Calculated properties

Compound  Space group  System  Method  Remark  Result
Ti5PdSb2  C2/c  -  DFT-HSE06  -  N(E) within ~0.4 eV of EF 0.807 states/eV per atom
cubic HfV2O7 (hafnium pyrovanadate)  Pa-3, cubic  Ge substituting for O (next to 2 V), 1 in 28  DFT-HSE06  -  ΔE_sub 7.13 eV
rhombohedral NiCo5Rh2  R3m, rhombohedral  -  DFT-r2SCAN  -  N(E) within ~0.2 eV of EF 0.967 states/eV per atom; spin polarisation of the electronic states near the Fermi level -68.61 %; maximum site-projected spin moment 2.056 μ_B
Mg2HfO4  Fd-3m  neutral Mg vacancy, 28-atom cell, from the pure elements  rMS-RPBEl  -  E_f 8.72 eV
trigonal Ga5InN3As3  P3m1, trigonal  C substituting for N (site 1 of 3), 1 in 12  revPBE0  -  theoretical HOMO-LUMO gap 0.000 eV
rhombohedral GaIn4Te3Se2(11-20) slab  R-3m, rhombohedral  8.4 Å film  DFT-HSE06  -  theoretical band gap 0.00 eV
tetragonal Pb2AlZr5  I4/mcm, tetragonal  -  MACE-MPA-0 (machine-learned potential)  -  lowest ω_opt(Γ) (< 0 if imaginary) 52.42 cm^-1
NiPd2  -  (001) slab, about 12 Å thick ({110} on the underlying cubic axes)  DFT (LDA)  -  N(E) within ~0.2 eV of EF 1.805 states/eV per atom; spin polarisation of the electronic states near the Fermi level -70.31 %; maximum site-projected spin moment 0.891 μ_B
tetragonal MnLaSi(100) slab  P4/nmm, tetragonal  10.0 Å film  rev-vdW-DF2  doubtful: it includes the strain energy of another functional's geometry  surface energy per unit area 1.46 J/m2
rhombohedral NdRbS2(11-20) slab  R-3m, rhombohedral  4.1 Å film  DFT-PBEsol  -  valence band maximum below the vacuum level 3.91 eV
tetragonal Na4Rb2Cs2SeS3  I4mm, tetragonal  -  MACE-MPA-0 (machine-learned potential)  -  bulk modulus K 22 GPa
HgSnSe  P3m1  (11-20) surface, 8.3 Å film  DFT-PBEsol  -  surface energy per unit area 0.30 J/m2
rhombohedral NiPdIr2(11-20) slab  R-3m, rhombohedral  6.7 Å film  DFT-r2SCAN  -  surface energy per unit area 2.58 J/m2
Ta4GaAlC2  P-6m2  -  PET-OMAD-S (machine-learned potential)  -  V/N 14.1 Å³ per atom
tetragonal Au2PtMg3(101) slab  P4/mmm, tetragonal  9.1 Å film  BEEF-vdW  -  N(E) within ~0.2 eV of EF 0.358 states/eV per atom
HfZr2SnS8  P3m1  Sb substituting for S (site 1 of 8), 1 in 24  HSE06+D3(BJ)  doubtful  theoretical widest DOS gap near the Fermi level EF 0.385 eV; total spin moment per cell 0.000 μ_B; maximum site-projected spin moment 0.000 μ_B
SrCuGaSi2  I-4m2  -  MACE-MPA-0 (machine-learned potential)  without LO-TO splitting  ω_max(Γ) 347 cm^-1
orthorhombic Y2FrF7  Cmmm, orthorhombic  neutral F vacancy (site 3 of 3), 30-atom cell  DFT-PBEsol  -  avg. 1NN radial relaxation around the defect (+ outward, − inward) -0.020 Å; largest host-atom relaxation distance 0.113 Å
cubic CuFeHf2  Fm-3m, cubic  -  DFT-r2SCAN  -  lattice parameter along the a axis 6.382 Å; crystal density 12.18 g/cm^3; ⟨dNN⟩ 2.763 Å; shortest interatomic contact 2.763 Å
rhombohedral Pb4MgS2Se3(11-20) slab  R3m, rhombohedral  6.2 Å film  DFT (LDA)  doubtful: the cells may differ in a second way, such as a distortion that only some of them made, so their differences needn't come from the stated change  electron affinity χ 4.32 eV
tetragonal Pd6TaMg  P4/mmm, tetragonal  neutral Ta vacancy, 32-atom cell  r²SCAN+SOC  -  N(E) within ~0.4 eV of EF 0.738 states/eV per atom
half-Heusler RhMnSb(110) slab  -  10.6 Å film  SevenNet-0 (machine-learned potential)  -  surface energy per unit area 1.26 J/m2
orthorhombic W6Ta5Hf(001) slab  Immm, orthorhombic  13.7 Å film  r²SCAN+SOC  -  work function Φ 4.90 eV
rhombohedral RhNb4(11-20) slab  R-3m, rhombohedral  9.1 Å film  PET-OMat-S (machine-learned potential)  -  surface energy per unit area 2.07 J/m2